Relaxed structures from a DFT study of Pd on Ge's site at the 90° Shockley partial in Ge (Fd-3m)

They can include metastable forms and reference structures, such as a clean host or a free molecule. Learned potentials proposed many of the starting structures, and made any amorphous part.

The defect in the dipole's cell (Ge575Pd, charge -1, net moment 1 μB), relaxed in r2SCAN:
576
Lattice="19.6782 -19.7375 0.0104 21.9969 19.7375 -0.0297 0 0 16.0607" pbc="T T T"
Ge 20.495 -16.855 0.014
Ge 22.777 -16.015 0.013
Ge 15.715 -13.591 0.008
Ge 22.692 -13.556 0.008
Ge 18.034 -12.75 0.011
Ge 24.971 -12.686 0.006
Ge 11.004 -10.309 0.014
Ge 18.015 -10.28 0.007
Ge 24.952 -10.241 0.002
Ge 20.339 -9.453 0.006
Ge 20.38 -6.989 0.006
Ge 27.288 -6.972 -0.005
Ge 15.732 -6.164 0.001
Ge 22.706 -6.16 0.001
Ge 29.596 -6.16 0.018
Ge 8.613 -6.145 0.008
Ge 36.338 -3.823 -0.002
Ge 15.838 -3.692 0.001
Ge 22.823 -3.698 0
Ge 29.673 -3.705 0.028
Ge 3.828 -2.874 0.02
Ge 18.212 -2.881 0
Ge 18.528 -0.428 0.006
Ge 1.125 0.415 0.033
Ge 35.47 2.767 -0.015
Ge 7.668 2.921 -0.006
Ge 21.153 2.868 -0.001
Ge 14.354 3.02 0.015
Ge 30.601 3.574 0.004
Ge 23.499 3.7 -0.004
Ge 37.777 3.675 -0.01
Ge 16.658 3.764 0.001
Ge 30.637 6.084 0.011
Ge 16.718 6.201 0.004
Ge 23.608 6.162 -0.004
Ge 32.985 6.917 -0.014
Ge 19.025 7.003 -0.003
Ge 25.95 6.974 -0.003
Ge 19.048 9.45 0.001
Ge 25.98 9.444 -0.004
Ge 12.156 9.466 -0.016
Ge 14.455 10.262 0.019
Ge 21.35 10.281 -0.008
Ge 28.313 10.261 0.006
Ge 21.315 12.738 -0.008
Ge 28.289 12.741 -0.006
Ge 16.726 13.488 -0.007
Ge 23.619 13.566 -0.012
Ge 23.522 16.026 -0.013
Ge 18.899 16.831 -0.012
Ge 3.491 -0.41 0.083
Ge 7.948 0.451 0.072
Ge 14.43 12.696 0.051
Ge 31.966 -2.862 0.166
Ge 13.923 0.642 0.273
Ge 32.643 -0.497 0.739
Ge 11.603 0.65 1.304
Ge 34.866 -0.655 1.829
Ge 11.038 3.003 1.84
Ge 12.198 -6.086 1.942
Ge 12.236 -3.579 1.874
Ge 24.355 0.406 1.932
Ge 8.713 7.074 1.936
Ge 17.027 -16.863 2.013
Ge 19.323 -16.02 2.021
Ge 19.225 -13.562 2.015
Ge 26.121 -13.522 1.997
Ge 14.493 -12.808 2.015
Ge 21.528 -12.732 2.013
Ge 14.498 -10.308 2.008
Ge 21.501 -10.274 2.01
Ge 28.378 -10.24 1.981
Ge 16.836 -9.469 2.017
Ge 30.691 -9.483 2.001
Ge 9.836 -9.442 2.022
Ge 23.805 -9.435 2.01
Ge 30.693 -7.063 2.007
Ge 16.877 -6.987 2.02
Ge 23.841 -6.983 2.009
Ge 9.844 -6.93 2.01
Ge 19.224 -6.171 2.015
Ge 26.151 -6.16 2.001
Ge 5.033 -3.684 2.033
Ge 19.336 -3.703 2.018
Ge 26.254 -3.706 2.002
Ge 35.254 -3.047 2.035
Ge 21.688 -2.875 2.004
Ge 28.567 -2.9 2.034
Ge 7.356 -2.825 2.043
Ge 14.681 -2.818 1.986
Ge 21.98 -0.42 1.986
Ge 28.848 -0.439 1.956
Ge 17.493 0.421 2.035
Ge 39.356 0.411 1.981
Ge 4.258 2.89 2.014
Ge 17.716 2.879 2.012
Ge 24.652 2.861 1.995
Ge 34.147 3.502 1.991
Ge 27.041 3.646 1.99
Ge 20.038 3.702 2.007
Ge 6.503 3.772 1.979
Ge 13.267 3.9 1.995
Ge 34.15 6.03 1.989
Ge 27.123 6.129 1.995
Ge 20.144 6.159 2.004
Ge 13.295 6.306 2.008
Ge 29.484 6.925 2.033
Ge 15.605 7.036 2.011
Ge 22.463 6.994 2.001
Ge 29.502 9.43 2.013
Ge 15.609 9.464 2.022
Ge 22.498 9.456 2.002
Ge 17.906 10.27 2.011
Ge 24.819 10.282 1.999
Ge 17.87 12.711 2.013
Ge 24.794 12.749 1.999
Ge 20.153 13.554 2.002
Ge 27.114 13.584 2.001
Ge 20.054 16.005 1.995
Ge 22.331 16.848 1.993
Ge 22.008 19.31 2
Ge 32.979 -6.261 2.097
Ge 15.178 -0.385 2.082
Ge 4.666 0.438 2.089
Ge 31.684 2.748 2.089
Ge 32.968 -3.833 2.152
Ge 7.081 -0.353 2.197
Ge 31.145 0.33 2.453
Ge 11.741 -0.356 3.608
Ge 11.132 -2.765 3.909
Ge 27.682 0.378 3.931
Ge 35.824 0.354 3.873
Ge 9.882 3.858 3.861
Ge 9.869 6.282 3.92
Ge 20.501 -16.85 4.029
Ge 22.781 -16.009 4.031
Ge 15.722 -13.588 4.018
Ge 22.684 -13.558 4.022
Ge 18.042 -12.752 4.022
Ge 24.972 -12.725 4.015
Ge 11.004 -10.309 4.025
Ge 18.02 -10.285 4.02
Ge 24.939 -10.28 4.014
Ge 20.342 -9.46 4.018
Ge 27.232 -9.459 3.996
Ge 13.333 -9.434 4.007
Ge 20.381 -6.998 4.017
Ge 27.241 -7.031 4.007
Ge 13.353 -6.928 3.984
Ge 29.55 -6.295 4.01
Ge 22.701 -6.164 4.015
Ge 8.683 -6.055 4.029
Ge 15.715 -6.133 4.025
Ge 29.582 -3.888 4.022
Ge 15.794 -3.65 4.032
Ge 22.811 -3.707 4.01
Ge 8.671 -3.532 4.023
Ge 3.8 -2.883 4.03
Ge 18.19 -2.865 4.027
Ge 25.134 -2.881 4.004
Ge 3.469 -0.419 4.037
Ge 25.364 -0.423 3.981
Ge 38.212 -0.437 3.962
Ge 1.14 0.425 4.013
Ge 20.875 0.414 4.027
Ge 28.161 2.814 4.032
Ge 35.483 2.82 3.976
Ge 14.29 2.909 3.98
Ge 21.16 2.869 4.012
Ge 7.616 3.019 4.014
Ge 16.603 3.71 4.015
Ge 23.506 3.699 4
Ge 37.803 3.681 3.988
Ge 16.696 6.163 4.016
Ge 23.617 6.167 4.003
Ge 32.994 6.917 4.005
Ge 19.007 6.977 4.012
Ge 25.96 6.985 3.997
Ge 12.157 7.076 4.013
Ge 19.038 9.427 4.012
Ge 12.153 9.495 4.019
Ge 25.998 9.464 4.001
Ge 14.467 10.247 4.038
Ge 21.339 10.269 4.011
Ge 28.335 10.303 4.009
Ge 21.307 12.726 4.009
Ge 28.336 12.799 4.003
Ge 16.731 13.505 4.036
Ge 23.608 13.556 4.005
Ge 23.504 16.014 4
Ge 18.912 16.843 4.008
Ge 36.355 -3.796 4.061
Ge 18.503 -0.411 4.082
Ge 14.036 0.446 4.063
Ge 30.604 3.575 4.128
Ge 30.637 6.081 4.073
Ge 14.452 12.669 4.069
Ge 31.812 -2.991 4.179
Ge 8.046 0.63 4.301
Ge 31.224 -0.646 4.747
Ge 10.357 0.642 5.341
Ge 28.91 -0.639 5.766
Ge 10.917 2.984 5.87
Ge 17.01 -16.865 6.036
Ge 19.312 -16.029 6.038
Ge 19.218 -13.569 6.035
Ge 26.117 -13.508 6.038
Ge 14.548 -12.747 6.027
Ge 21.522 -12.742 6.032
Ge 14.525 -10.267 6.013
Ge 21.49 -10.285 6.03
Ge 28.384 -10.254 5.999
Ge 23.794 -9.456 6.021
Ge 30.684 -9.456 6.035
Ge 9.836 -9.445 6.034
Ge 16.858 -9.45 6.025
Ge 16.893 -6.98 6.022
Ge 23.819 -7.008 6.024
Ge 30.683 -7.035 6.042
Ge 9.845 -6.939 6.033
Ge 19.236 -6.168 6.024
Ge 26.125 -6.202 6.016
Ge 12.194 -6.092 6.009
Ge 26.188 -3.766 6.019
Ge 5.014 -3.703 6.028
Ge 19.348 -3.706 6.022
Ge 12.224 -3.588 5.984
Ge 28.489 -3.02 6.005
Ge 21.696 -2.875 6.02
Ge 35.179 -2.929 6.031
Ge 7.317 -2.82 6.02
Ge 34.914 -0.456 5.966
Ge 21.984 -0.422 6.028
Ge 24.314 0.425 6.003
Ge 39.368 0.411 5.965
Ge 4.261 2.901 6.029
Ge 17.701 2.872 6.026
Ge 24.628 2.878 6.016
Ge 13.228 3.744 5.997
Ge 20.032 3.693 6.018
Ge 26.999 3.69 6.01
Ge 34.312 3.659 6.022
Ge 6.512 3.795 6.042
Ge 34.225 6.136 6.011
Ge 13.264 6.191 6.005
Ge 20.141 6.153 6.018
Ge 27.104 6.16 6.014
Ge 15.572 6.987 6.026
Ge 22.463 6.983 6.013
Ge 29.456 6.974 6.039
Ge 8.727 7.05 5.955
Ge 15.595 9.426 6.041
Ge 22.497 9.446 6.015
Ge 29.492 9.46 6.022
Ge 17.9 10.236 6.023
Ge 24.817 10.27 6.011
Ge 17.878 12.676 6.024
Ge 24.788 12.737 6.009
Ge 20.153 13.553 6.017
Ge 27.105 13.569 6.009
Ge 20.068 16.011 6.015
Ge 22.346 16.852 6.013
Ge 22.048 19.32 5.996
Ge 32.984 -6.267 6.083
Ge 32.959 -3.847 6.135
Ge 14.638 -2.816 6.067
Ge 6.798 -0.382 6.13
Ge 4.492 0.433 6.071
Ge 17.326 0.427 6.095
Ge 31.985 2.8 6.12
Ge 14.898 -0.347 6.202
Ge 32.634 0.388 6.418
Ge 10.227 -0.388 7.62
Ge 27.911 0.355 7.841
Ge 10.854 -2.802 7.916
Ge 9.884 3.845 7.911
Ge 22.777 -16.017 8.046
Ge 15.727 -13.571 8.044
Ge 22.689 -13.558 8.041
Ge 18.045 -12.74 8.045
Ge 24.969 -12.69 8.037
Ge 11.006 -10.3 8.044
Ge 18.019 -10.272 8.04
Ge 24.947 -10.247 8.033
Ge 13.343 -9.458 8.024
Ge 20.341 -9.45 8.038
Ge 27.249 -9.428 8.008
Ge 13.379 -6.968 8.001
Ge 20.378 -6.987 8.038
Ge 27.274 -6.987 8.024
Ge 15.735 -6.161 8.032
Ge 22.703 -6.161 8.033
Ge 29.582 -6.186 8.046
Ge 8.613 -6.143 8.038
Ge 36.333 -3.801 8.011
Ge 8.53 -3.666 8.028
Ge 15.84 -3.69 8.033
Ge 22.812 -3.7 8.034
Ge 18.214 -2.88 8.033
Ge 25.143 -2.873 8.024
Ge 18.53 -0.427 8.041
Ge 25.503 -0.425 7.952
Ge 38.338 -0.438 7.998
Ge 20.867 0.414 8.023
Ge 36.031 0.372 7.955
Ge 28.196 2.823 7.976
Ge 35.512 2.813 8.039
Ge 7.667 2.921 8.025
Ge 21.148 2.867 8.029
Ge 14.354 3.02 8.046
Ge 30.61 3.603 8.04
Ge 23.492 3.701 8.025
Ge 37.816 3.699 8.03
Ge 16.657 3.764 8.033
Ge 30.639 6.102 8.026
Ge 16.718 6.2 8.035
Ge 23.605 6.163 8.025
Ge 9.861 6.267 7.965
Ge 32.994 6.93 8.017
Ge 12.16 7.042 8.008
Ge 19.026 6.999 8.029
Ge 25.945 6.979 8.024
Ge 19.05 9.444 8.032
Ge 25.979 9.448 8.023
Ge 12.157 9.464 8.016
Ge 14.461 10.251 8.049
Ge 21.351 10.28 8.024
Ge 28.31 10.272 8.031
Ge 21.317 12.738 8.024
Ge 28.287 12.747 8.022
Ge 16.727 13.501 8.016
Ge 23.62 13.566 8.021
Ge 23.525 16.027 8.022
Ge 18.901 16.833 8.017
Ge 20.495 -16.855 8.05
Ge 29.62 -3.739 8.051
Ge 3.829 -2.873 8.055
Ge 3.492 -0.41 8.121
Ge 1.125 0.416 8.077
Ge 7.948 0.452 8.102
Ge 14.44 12.681 8.079
Ge 31.935 -2.992 8.178
Ge 13.925 0.641 8.304
Ge 32.501 -0.645 8.674
Ge 11.604 0.65 9.334
Ge 34.782 -0.638 9.786
Ge 12.236 -3.578 9.905
Ge 11.039 3.003 9.871
Ge 26.121 -13.522 10.029
Ge 21.528 -12.733 10.046
Ge 14.498 -10.306 10.041
Ge 21.501 -10.274 10.042
Ge 28.377 -10.241 10.012
Ge 30.689 -9.485 10.033
Ge 23.805 -9.435 10.042
Ge 30.687 -7.064 10.041
Ge 23.84 -6.983 10.041
Ge 9.845 -6.929 10.041
Ge 19.224 -6.171 10.049
Ge 26.151 -6.16 10.032
Ge 12.199 -6.085 9.973
Ge 26.251 -3.707 10.033
Ge 35.23 -3.03 10.036
Ge 21.689 -2.874 10.043
Ge 14.682 -2.818 10.018
Ge 21.983 -0.419 10.028
Ge 28.786 -0.436 9.962
Ge 24.358 0.408 9.981
Ge 39.339 0.408 10.043
Ge 4.259 2.89 10.047
Ge 17.716 2.879 10.044
Ge 24.65 2.864 10.017
Ge 34.152 3.513 10.035
Ge 20.039 3.701 10.04
Ge 27.036 3.654 10.008
Ge 6.504 3.773 10.011
Ge 13.268 3.899 10.027
Ge 34.149 6.038 10.023
Ge 27.12 6.135 10.017
Ge 20.145 6.157 10.037
Ge 13.295 6.306 10.04
Ge 29.478 6.94 10.048
Ge 15.606 7.035 10.044
Ge 22.464 6.993 10.033
Ge 8.713 7.073 9.968
Ge 29.499 9.439 10.033
Ge 22.499 9.455 10.034
Ge 17.906 10.271 10.037
Ge 24.82 10.282 10.031
Ge 17.869 12.712 10.036
Ge 24.795 12.749 10.031
Ge 20.152 13.555 10.033
Ge 27.115 13.584 10.033
Ge 20.051 16.006 10.028
Ge 22.329 16.848 10.027
Ge 21.999 19.309 10.045
Ge 17.027 -16.864 10.062
Ge 19.323 -16.021 10.059
Ge 19.224 -13.562 10.051
Ge 14.493 -12.805 10.05
Ge 16.837 -9.468 10.05
Ge 9.837 -9.44 10.054
Ge 16.878 -6.987 10.053
Ge 32.981 -6.29 10.123
Ge 5.035 -3.685 10.066
Ge 19.337 -3.702 10.053
Ge 28.563 -2.898 10.067
Ge 7.357 -2.825 10.074
Ge 15.18 -0.385 10.115
Ge 4.67 0.438 10.123
Ge 17.495 0.422 10.069
Ge 31.674 2.791 10.116
Ge 15.61 9.463 10.056
Ge 32.97 -3.871 10.183
Ge 7.085 -0.353 10.229
Ge 31.073 0.379 10.322
Ge 11.741 -0.356 11.639
Ge 11.132 -2.765 11.94
Ge 35.671 0.297 11.948
Ge 9.883 3.857 11.892
Ge 24.976 -12.718 12.047
Ge 24.946 -10.271 12.045
Ge 13.33 -9.438 12.04
Ge 27.24 -9.444 12.027
Ge 20.382 -6.999 12.05
Ge 27.257 -7.01 12.038
Ge 13.352 -6.93 12.016
Ge 29.567 -6.259 12.044
Ge 22.705 -6.162 12.048
Ge 22.822 -3.704 12.046
Ge 25.149 -2.876 12.042
Ge 25.401 -0.421 12.023
Ge 38.128 -0.446 11.997
Ge 1.144 0.424 12.046
Ge 27.731 0.388 11.993
Ge 28.155 2.836 12.044
Ge 35.439 2.781 12.033
Ge 14.291 2.909 12.011
Ge 21.164 2.869 12.043
Ge 7.617 3.019 12.045
Ge 16.604 3.71 12.047
Ge 23.512 3.698 12.031
Ge 37.769 3.655 12.026
Ge 16.696 6.164 12.049
Ge 23.62 6.166 12.034
Ge 9.869 6.282 11.951
Ge 32.986 6.911 12.042
Ge 19.008 6.979 12.042
Ge 25.964 6.982 12.028
Ge 12.156 7.076 12.044
Ge 19.037 9.43 12.041
Ge 26 9.462 12.032
Ge 21.339 10.269 12.041
Ge 28.338 10.297 12.039
Ge 21.306 12.726 12.039
Ge 28.337 12.794 12.034
Ge 23.608 13.554 12.036
Ge 23.502 16.012 12.032
Ge 18.898 16.846 12.036
Ge 20.505 -16.85 12.064
Ge 22.784 -16.006 12.063
Ge 15.706 -13.608 12.055
Ge 22.688 -13.554 12.054
Ge 18.029 -12.763 12.055
Ge 11.003 -10.313 12.057
Ge 18.015 -10.293 12.052
Ge 20.339 -9.463 12.05
Ge 8.683 -6.057 12.061
Ge 15.714 -6.135 12.057
Ge 29.624 -3.839 12.056
Ge 36.342 -3.795 12.067
Ge 15.793 -3.651 12.065
Ge 8.671 -3.534 12.054
Ge 3.799 -2.885 12.062
Ge 18.189 -2.866 12.06
Ge 3.472 -0.421 12.069
Ge 18.505 -0.412 12.117
Ge 14.035 0.446 12.093
Ge 20.879 0.413 12.066
Ge 30.624 6.101 12.081
Ge 12.151 9.496 12.051
Ge 14.463 10.25 12.072
Ge 14.445 12.673 12.111
Ge 16.723 13.506 12.052
Ge 31.864 -2.936 12.183
Ge 30.572 3.609 12.16
Ge 8.049 0.631 12.331
Ge 31.46 -0.494 12.591
Ge 10.359 0.642 13.373
Ge 29.091 -0.579 13.784
Ge 10.919 2.985 13.901
Ge 14.51 -10.292 14.044
Ge 28.384 -10.251 14.03
Ge 26.147 -6.175 14.047
Ge 12.192 -6.095 14.04
Ge 26.24 -3.732 14.05
Ge 12.223 -3.59 14.015
Ge 28.552 -2.956 14.043
Ge 7.318 -2.821 14.05
Ge 34.718 -0.564 14.048
Ge 24.34 0.42 14.043
Ge 39.341 0.399 13.981
Ge 24.636 2.875 14.048
Ge 13.229 3.745 14.027
Ge 20.036 3.695 14.048
Ge 27.005 3.685 14.045
Ge 34.186 6.07 14.044
Ge 13.264 6.192 14.036
Ge 20.142 6.156 14.049
Ge 27.107 6.156 14.047
Ge 22.466 6.982 14.044
Ge 8.727 7.053 13.986
Ge 22.498 9.445 14.045
Ge 24.82 10.267 14.043
Ge 17.871 12.682 14.048
Ge 24.788 12.734 14.04
Ge 20.149 13.552 14.045
Ge 27.107 13.564 14.041
Ge 20.057 16.009 14.043
Ge 22.337 16.851 14.04
Ge 22.032 19.318 14.016
Ge 16.998 -16.875 14.066
Ge 19.302 -16.034 14.067
Ge 19.215 -13.572 14.065
Ge 26.119 -13.506 14.069
Ge 14.513 -12.782 14.058
Ge 21.522 -12.74 14.062
Ge 21.495 -10.281 14.06
Ge 9.835 -9.451 14.066
Ge 16.846 -9.464 14.056
Ge 30.681 -9.453 14.064
Ge 23.801 -9.446 14.052
Ge 16.888 -6.989 14.052
Ge 23.837 -6.994 14.054
Ge 30.68 -7.029 14.075
Ge 9.843 -6.943 14.064
Ge 19.232 -6.173 14.054
Ge 32.968 -6.242 14.118
Ge 5.015 -3.707 14.058
Ge 19.349 -3.709 14.053
Ge 35.199 -2.976 14.068
Ge 21.699 -2.875 14.052
Ge 14.636 -2.817 14.097
Ge 22.001 -0.423 14.062
Ge 4.498 0.434 14.1
Ge 17.323 0.427 14.125
Ge 31.836 2.646 14.1
Ge 4.265 2.902 14.059
Ge 17.703 2.872 14.057
Ge 34.19 3.56 14.054
Ge 6.515 3.796 14.073
Ge 15.571 6.991 14.057
Ge 29.462 6.961 14.076
Ge 15.592 9.431 14.074
Ge 29.493 9.451 14.056
Ge 17.897 10.242 14.05
Ge 32.949 -3.814 14.182
Ge 6.802 -0.382 14.159
Ge 14.896 -0.347 14.233
Pd 32.507 0.341 14.53
Ge 10.227 -0.389 15.651
Ge 10.853 -2.803 15.946
Ge 27.991 0.352 15.87
Ge 9.885 3.845 15.941
Ge 27.254 -9.417 16.038
Ge 13.378 -6.973 16.03
Ge 25.554 -0.425 15.986
Ge 38.313 -0.443 16.011
Ge 35.981 0.324 15.956
Ge 20.865 0.415 16.047
Ge 28.198 2.823 16.021
Ge 9.861 6.268 15.995
Ge 12.16 7.043 16.037
Ge 13.339 -9.464 16.053
Ge 8.529 -3.667 16.058
Ge 25.159 -2.868 16.05
